Computed values

Crystal, Space group, Method, Share of polar phonons in the pure crystal's scattering of holes at 600 K [%], Ratio of the best axis's peak power factor with holes at 600 K by AMSET to the worst axis's at that doping, Peak power factor with holes at 600 K by AMSET along the best axis [μW/(cm K²)], Conductivity with 10¹⁹ holes per cm³ at 600 K by AMSET [S/cm], Mobility with 10¹⁹ holes per cm³ at 600 K by AMSET [cm²/(V s)]
CsK2Ag3As2, R-3m, "AMSET without the carriers' screening of phonons (r2SCAN's bands fitted to HSE06's, with spin-orbit coupling)", 96, 2.8, 17.1, 14, 9
Ca4Ag2O7, P21/c, "AMSET without the carriers' screening of phonons (r2SCAN's bands fitted to HSE06's, with spin-orbit coupling)", 94, 13.3, 8.7, 8, 5
BeAl2S4, I-42m, "AMSET without the carriers' screening of phonons (r2SCAN's bands fitted to HSE06's, with spin-orbit coupling)", 87, 1.1, 9.5, 2, 1
KSn, I41/acd, "AMSET without the carriers' screening of phonons (r2SCAN's bands fitted to HSE06's, with spin-orbit coupling)", 98, 2.4, 4.0, 10, 6
Rb2SiAs2, Ibam, "AMSET without the carriers' screening of phonons (r2SCAN's bands fitted to HSE06's, with spin-orbit coupling)", 97, 1000, 10.3, 5, 3
Na2PdO2, Immm, "AMSET without the carriers' screening of phonons (r2SCAN's bands fitted to HSE06's, with spin-orbit coupling)", 96, 17.8, 15.3, 1, 1
Mg4Se3S, R3m, "AMSET without the carriers' screening of phonons (r2SCAN's bands fitted to HSE06's, with spin-orbit coupling)", 83, 3.7, 5.8, 4, 2
Cu2AlBSe4, I-4, "AMSET without the carriers' screening of phonons (r2SCAN's bands fitted to HSE06's, with spin-orbit coupling)", 96, 1.2, 19.9, 34, 21
ordered AgInTe1.5S0.5, C2, "AMSET without the carriers' screening of phonons (r2SCAN's bands fitted to HSE06's, with spin-orbit coupling)", 92, 1.4, 14.5, 32, 20
FeSi2, Cmce, "AMSET without the carriers' screening of phonons (r2SCAN's bands fitted to HSE06's, with spin-orbit coupling)", 98, 2.2, 58.0, 113, 71
LuZnGaO4, R3m, "AMSET without the carriers' screening of phonons (r2SCAN's bands fitted to HSE06's, with spin-orbit coupling)", 95, 2.0, 10.8, 2, 1
2H-InSe, P63/mmc, "AMSET without the carriers' screening of phonons (r2SCAN's bands fitted to HSE06's, with spin-orbit coupling)", 90, 4.7, 16.8, 47, 30